[HSE06@PBE] MoO₆W (space group Pm): calculated band gap = 3.1 eV
[LDA] Pb₄SSe₃ (space group P2₁/m), neutral sulfur-site vacancy (V_S), supercell of 32 atoms: calculated occupied-unoccupied gap = 0.000 eV
[PBEsol] double perovskite Ca₂MnO₆W, neutral oxygen-site vacancy (V_O) (next to 1 Ca, 1 Mn and 1 W), supercell of 40 atoms (remark: not the ground state): net μ_spin per cell = 18 μ_B, largest single-site spin moment (m_max) = 3.990 μ_B
[r2SCAN] CoNi₃Pd (space group Cm), (010)-oriented surface, 6.4 Å thin film: average nearest-neighbor distance = 2.390 Å, film thickness t from the outermost nuclear positions = 5.310 Å, shortest interatomic distance = 2.344 Å
[HSE06] Al₂CuIr (space group Cmme): near-Fermi-level density of states (DOS, window half-width ≈ 0.4 eV) = 0.057 states/eV per atom
[vdW-DF] Al₂Cu₃Hf₂Ni (space group P3m1), (112̄0)-oriented surface, 6.2 Å thin film (remark: doubtful: it includes the strain energy of another functional's geometry): specific surface energy = 1.9 J/m²
[HISS+SOC] La2AsSb (space group P4/mmm), (110) surface, 12.6 Å film (remark: doubtful: the gap is so narrow that the bands may be crossed or inverted): calculated band gap = 0.0 eV
[PBEsol] N₂NbTa (space group P6̄2m), neutral tantalum-site vacancy (V_Ta) (site 1 of 2), 36-atom host supercell, chemical potentials taken from the elemental phases: formation energy E_f = 3.7 eV
[rev-vdW-DF2] Sr2Ag (space group C2/m): near-Fermi-level density of states (DOS, window half-width ≈ 0.2 eV) = 0.699 states/eV per atom
[r2SCAN] NdIrP (space group I41md), (110) surface, 4.3 Å film: near-Fermi-level density of states (DOS, window half-width ≈ 0.2 eV) = 0.799 states/eV per atom, spin polarization around the Fermi energy = 78.36 %, largest single-site spin moment (m_max) = 3.277 μ_B
[r2SCAN] tialite (Al₂O₅Ti), tungsten on the titanium site (W_Ti), 1 of 6 replaced: a-axis length = 3.591 Å, b-axis length = 9.372 Å, lattice constant c = 9.746 Å, mean dopant-site bond length (CN = 6) = 2.021 Å, relative change in volume per atom = 1.010 %
[r2SCAN+D3(BJ)] InGaAl2N4 (space group I-42m), Si substituting for Al, 1 in 8: ΔE_sub = 2.2 eV
[r2SCAN] AlNi₂V (space group Fm3̄m), (110)-oriented surface, 4.1 Å thin film: average nearest-neighbor distance = 2.338 Å, film thickness t from the outermost nuclear positions = 2.292 Å, shortest interatomic distance = 2.307 Å
[PBEsol] B₄CrTa (space group P6/mmm), (112̄0)-oriented surface, 9.2 Å thin film: specific surface energy = 3.0 J/m²
[PET-OMat-S (machine-learned potential)] Y5Cu4Al (space group P4/mmm): bulk modulus = 67 GPa
[PBEsol] NiRu₅ (space group R32): near-Fermi-level density of states (DOS, window half-width ≈ 0.4 eV) = 0.974 states/eV per atom
[PBEsol] IrYZn (space group Cmcm): Debye temperature from elastic wave velocities = 281.2 K
[PET-OMat-S (machine-learned potential)] Ta7NbN6 (space group C2/m): isotropic aggregate VS = 3.333 km/s, Debye temperature from elastic wave velocities = 482.6 K
[HSE06] Lu₂O₇Si₂ (space group P2₁/m), neutral oxygen-site vacancy (V_O) (site 5 of 5), 44-atom host supercell, chemical potentials taken from the elemental phases: formation energy E_f = 6.0 eV
[vdW-DF2] O₁₂SrW₄ (space group Im3̄m), neutral carbon in an interstitial position (Cᵢ), 34-atom host supercell, chemical potentials taken from the elemental phases (remark: doubtful: it includes the strain energy of another functional's geometry): formation energy E_f = 7.8 eV
[r2SCAN] BaMo3Te3 (space group P63/m), (0001) surface, 4.6 Å film: ionisation energy = 4.8 eV
[HLE16] K₂S₃Ti (space group C2/c), hafnium on the titanium site (Hf_Ti), 1 of 4 replaced: calculated largest gap near EF = 1.466 eV, calculated occupied-unoccupied gap = 1.466 eV
[r2SCAN] CSbTi₂ (space group R3̄m), (112̄0)-oriented surface, 6.4 Å thin film: WF = 3.9 eV
[BEEF-vdW] CoNi₆Ti (space group P4/mmm): near-Fermi-level density of states (DOS, window half-width ≈ 0.4 eV) = 1.104 states/eV per atom, spin polarization around the Fermi energy = -57.23 %, largest single-site spin moment (m_max) = 1.848 μ_B
[r2SCAN] CrIn₂O₆Sc (space group R3): elastic stiffness constant C44 = 89.65 GPa, largest single-site spin moment (m_max) = 2.587 μ_B, νH = 0.306, longitudinal acoustic velocity (polycrystalline average) = 7.068 km/s, isotropic aggregate VS = 3.737 km/s, Debye temperature from elastic wave velocities = 549.1 K
[r2SCAN] Ba₂InPt₄Sn (space group P3̄m1), neutral platinum-site vacancy (V_Pt) (next to 3 In and 3 Pt), supercell of 32 atoms: mean outward relaxation of the nearest neighbours around the defect = -0.028 Å, maximum displacement of a host atom from its unrelaxed position = 0.184 Å
[HISS] MoP₄Ta₂W (space group P6̄m2), (112̄0)-oriented surface, 8.1 Å thin film (remark: doubtful: it includes the strain energy of another functional's geometry): specific surface energy = 2.8 J/m²
[HSE06] Au₅Cu₆Ni (space group Cmmm): near-Fermi-level density of states (DOS, window half-width ≈ 0.4 eV) = 0.217 states/eV per atom
[PBEsol] Pd₄Zr₃ (space group R3̄), platinum on the palladium site (Pt_Pd) (site 2 of 3), 1 of 16 replaced: ΔE_sub = -0.6 eV
[HSE06+D3] Hf₂Se₁₀TiZr₂ (space group Cm), isolated sheet, number of layers: 1: calculated band gap = 1.0 eV
[r2SCAN] BaCa₃Sb₄Sn₂ (space group C2): near-Fermi-level density of states (DOS, window half-width ≈ 0.4 eV) = 0.363 states/eV per atom
[HSE12s+SOC] InNbZr₂ (space group P4/mmm), (110)-oriented surface, 9.9 Å thin film: near-Fermi-level density of states (DOS, window half-width ≈ 0.2 eV) = 1.104 states/eV per atom